Calculations on LaRh2Si2 (I4/mmm) with r²SCAN, from the Fermi surface yield a mean free-carrier plasma frequency ωpl of 4.06 eV.
With r2SCAN, we obtain for InTeI (P21/c) a r2SCAN electronic dielectric constant of 6.27.
With HSE06, we obtain for Mg3ZnTa2O9 (P3c1) a calculated electronic band gap of 5.45 eV.
With HSE06, we obtain for SrP3 (C2/m) a calculated minimum vertical gap between the valence and conduction bands of 0.26 eV.
Calculations on Tl3MoO4(HSeO3)·2H2O (P1) with HSE06 yield a calculated minimum vertical gap between the valence and conduction bands of 4.46 eV and a calculated Eg (with SOC) of 4.10 eV.
Calculations on CaCl2 (calcium chloride) (I-42d) with HSE06 yield a net spin moment of 0.00 Bohr magnetons per atom.
Calculations on La2NI2Cl (Ibam) with r2SCAN yield a net spin moment of 0.00 Bohr magnetons per atom.
With r²SCAN+rVV10, we obtain for NbSnSb (Fmmm) a ρ_calc of 8.43 g/cm^3, an E_hull (compound itself excluded from the hull) of 15 meV per atom, a cohesive energy of the solid of 4.59 eV/atom and a density of states at the Fermi energy of 0.30 per eV per atom.